DFT results

With r2SCAN+SOC, we obtain for a Cd(Ag) center in CaPt4Ag (space group F-43m) (1 in 8) (remark: doubtful) an average DOS within approximately ±0.4 eV of the Fermi level of 0.511 states/eV per atom.
Calculations on a Cl(O) center in Ca4PtBiO (space group I4mm) (1 in 5) with DFT-r2SCAN yield an average DOS within approximately ±0.4 eV of the Fermi level of 0.319 states/eV per atom.
Calculations on a Zn(Pt) center (next to 6 Pt and 6 Sc) in ScPt2 (space group Fddd) (1 in 16) with DFT-PBEsol yield an average DOS within approximately ±0.4 eV of the Fermi level of 0.272 states/eV per atom.
Calculations on W8Cr (space group I4/mmm) with HISS yield an average DOS within approximately ±0.4 eV of the Fermi level of 0.292 states/eV per atom.
With rVV10, we obtain for Au4Ga3Sn3 (space group P3m1) (remark: doubtful) an average DOS within approximately ±0.4 eV of the Fermi level of 0.363 states/eV per atom.
With DFT-PBEsol, we obtain for Zr2AuB2 (space group Cmmm) an average DOS within approximately ±0.4 eV of the Fermi level of 0.478 states/eV per atom.
With DFT-PBEsol, we obtain for a neutral Au(Sn) center (site 4 of 4) in Au3Cu5Sn8 (space group P-3m1) (48-atom cell) an average DOS within approximately ±0.4 eV of the Fermi level of 0.342 states/eV per atom.
With r2SCAN+SOC, we obtain for an Y(Hf) center in Hf2Cr3Si (space group P63/mmc) (25% Y) an average DOS within approximately ±0.4 eV of the Fermi level of 0.959 states/eV per atom.
Calculations on FeCo2PdB4 (space group P-1) with DFT-r2SCAN yield an average DOS within approximately ±0.4 eV of the Fermi level of 0.384 states/eV per atom.
With DFT-r2SCAN, we obtain for a neutral Vac(Si) center (next to 1 Ir and 8 Ni) in IrNi3Si2 (space group Pmc21) (24-atom cell) an average DOS within approximately ±0.4 eV of the Fermi level of 0.630 states/eV per atom.
Calculations on a neutral Vac(Ti) center in TiIrSi (space group P31m) (27-atom cell) with r2SCAN+SOC (remark: doubtful: the average over energy may be far from the value at the Fermi level itself, and can even change the other way) yield an average DOS within approximately ±0.4 eV of the Fermi level of 0.518 states/eV per atom.
Calculations on Hf2TiCu4Si4 (space group Immm) with DFT (LDA) yield an average DOS within approximately ±0.4 eV of the Fermi level of 0.443 states/eV per atom.
Calculations on a neutral Vac(Ag) center (site 1 of 2) in Au12Ag3Zn (space group P4/mmm) (32-atom cell) with BEEF-vdW yield an average DOS within approximately ±0.4 eV of the Fermi level of 0.286 states/eV per atom.
Calculations on a neutral Vac(Cu) center (site 2 of 7) in AuCu14Al (space group Amm2) (48-atom cell) with DFT-PBEsol yield an average DOS within approximately ±0.4 eV of the Fermi level of 0.315 states/eV per atom.
Calculations on a neutral Vac(Hf) center (site 3 of 3) in Hf5C3Sn2 (space group C2/m) (30-atom cell) with DFT-HSE06 yield an average DOS within approximately ±0.4 eV of the Fermi level of 0.250 states/eV per atom.
With mBEEF, we obtain for Sr substituting for Ba in BaPt4In (space group F-43m) (1 in 4) an average DOS within approximately ±0.4 eV of the Fermi level of 0.363 states/eV per atom.
With DFT-PBEsol, we obtain for Ga2Al6N5P3 (space group Cm) an average DOS within approximately ±0.4 eV of the Fermi level of 0.113 states/eV per atom.
With DFT-HSE06, we obtain for Ru2B3 (space group P63/mmc) an average DOS within approximately ±0.4 eV of the Fermi level of 0.149 states/eV per atom.
With DFT-HSE06, we obtain for Ni substituting for Pt in ZrPtIn (space group F-43m) (1 in 8) (remark: doubtful: the average over energy may be far from the value at the Fermi level itself, and can even change the other way) an average DOS within approximately ±0.4 eV of the Fermi level of 1.034 states/eV per atom.
Calculations on an Y(Sn) center in α-SnO (1 in 16) with r2SCAN+D3(BJ) yield an average DOS within approximately ±0.4 eV of the Fermi level of 0.109 states/eV per atom.
Calculations on a Pb(Ta) center in 2Ha-TaSe2 (25% Pb) with r2SCAN+rVV10 yield an average DOS within approximately ±0.4 eV of the Fermi level of 0.670 states/eV per atom.
Calculations on MoNbAs3 (space group C2/m) with BEEF-vdW yield an average DOS within approximately ±0.4 eV of the Fermi level of 0.481 states/eV per atom.
With r2SCAN+rVV10, we obtain for Ni6SiGe (space group Fm-3m) an average DOS within approximately ±0.4 eV of the Fermi level of 0.625 states/eV per atom.
With DFT-r2SCAN, we obtain for Sc3Ag4Ge2 (space group P31m) an average DOS within approximately ±0.4 eV of the Fermi level of 0.442 states/eV per atom.
Calculations on V5B2C (space group I4/mcm) with DFT-r2SCAN yield an average DOS within approximately ±0.4 eV of the Fermi level of 0.449 states/eV per atom.
Calculations on OsRuRh8 (space group P2/m) with TM yield an average DOS within approximately ±0.4 eV of the Fermi level of 1.204 states/eV per atom.
Calculations on a Ta(Zr) center in Zr4NbGa3 (space group I4/mcm) (12.5% Ta) with r2SCAN+SOC yield an average DOS within approximately ±0.4 eV of the Fermi level of 0.847 states/eV per atom.
Calculations on a neutral Vac(Au) center (14-fold site) in Au10Zn2Bi (space group P-1) (26-atom cell) with HSEsol yield an average DOS within approximately ±0.4 eV of the Fermi level of 0.274 states/eV per atom.
With DFT-HSE06, we obtain for a Ge(Si) center (site 5 of 5) in HfCo2NiSi5 (space group P3m1) (1 in 20) an average DOS within approximately ±0.4 eV of the Fermi level of 0.267 states/eV per atom.
With r2SCAN+D4, we obtain for a neutral Ag(Au) center (site 1 of 4) in Au7Ag3 (space group P-1) (30-atom cell) an average DOS within approximately ±0.4 eV of the Fermi level of 0.246 states/eV per atom.
Calculations on TaMn2Ga (space group P4/mmm) with DFT-r2SCAN (remark: doubtful: the run may have ended in a false, metastable or unconverged electronic or spin state) yield an average DOS within approximately ±0.4 eV of the Fermi level of 0.614 states/eV per atom, a DOS spin polarization near E_F of -11.65 % and a highest spin moment of any atom of 2.110 μ_B.
With HSEsol, we obtain for a neutral S vacancy in La5Pb3S (space group P63/mcm) (36-atom cell) an average DOS within approximately ±0.4 eV of the Fermi level of 0.547 states/eV per atom.